ilmenite-type LiNbO₃
functional: GW (G₀W₀@PBEsol)
computed smallest direct gap: 5.957 eV
measured: LiNbO3 (R3c): smallest direct gap = 4.3 eV (single crystal, 298 K, direct transition)

AlBN2 (P-4m2), +2% biaxial strain in the (001) plane, other dimensions held
functional: HSE06
computed smallest direct gap: 4.370 eV

HgMgO₂ (R-3m)
functional: DD-RSH-CAM
computed smallest direct gap: 4.573 eV

CaCl₈SrZn₂ (I-4), +1.8% [001]/[110] shear strain
functional: DD-PBE0
computed smallest direct gap: 7.356 eV

chalcopyrite P₂SnZn (I-42d)
functional: HSE06
computed smallest direct gap: 1.755 eV
measured: band gap = 1.66 eV (298 K, direct)

Ag₄Br₅Fr (Immm)
functional: PBEsol0
computed smallest direct gap: 2.488 eV

AsBa₂P₃SrTl₂ (Cm), keeping the Ba₂SrIn₂AsP₃ lattice
functional: HSE06
computed smallest direct gap: 0.475 eV

Pb4SSe2Te (P2/m), +0.8% biaxial strain in the (001) plane
functional: HSE06
computed smallest direct gap: 0.670 eV

RaS₂ (C2/c), (001) biaxial strain, ε = -0.8%
functional: HSE06
computed smallest direct gap: 2.824 eV
strain energy: 0.642 meV per atom
average in-plane stress (tensile positive): -0.384 GPa

Cd2STe (Pmn21), at 2 GPa
functional: r²SCAN+D3(BJ)+SOC
computed smallest direct gap: 0.868 eV

ZnO (R3m)
functional: r2SCAN
computed smallest direct gap: 1.185 eV
measured: ZnO (P63mc): band gap = 3.37 eV (300 K)

AlAuZr (F-43m)
functional: evGW0@r²SCAN
computed smallest direct gap: 0.989 eV